{"compound": "BiMoO4Cl", "space_group": "Pca21", "method": "r2SCAN+D4", "density ρ [g/cm^3]": 6.00, "signed distance to the hull of all other phases (positive above) [meV per atom]": 88}
{"compound": "brannerite-type magnesium metavanadate", "method": "DFT (r2SCAN)", "density ρ [g/cm^3]": 3.65, "signed distance to the hull of all other phases (positive above) [meV per atom]": 13, "cohesive energy of the solid [eV atom⁻¹]": 5.78}
{"compound": "orthorhombic AsB3O6", "space_group": "P212121", "method": "DFT-PBEsol", "density ρ [g/cm^3]": 2.25, "signed distance to the hull of all other phases (positive above) [meV per atom]": 42}
{"compound": "rhombohedral Hf5N6Rb", "space_group": "R-3m", "method": "DFT (r2SCAN)", "density ρ [g/cm^3]": 11.34, "signed distance to the hull of all other phases (positive above) [meV per atom]": 39, "cohesive energy of the solid [eV atom⁻¹]": 6.81, "D(E_F) [per eV per atom]": 0.20}